First-principles data

When Mo2Ru [I4/mmm] is calculated with DFT (PBEsol) (remark: without LO-TO splitting), the top zone-centre optical mode is 249 cm⁻¹. When the Fe-Ag-Cu compound FeAg2Cu [#123] is calculated with DFT (PBEsol) (remark: without LO-TO splitting), the top zone-centre optical mode is 226 cm⁻¹.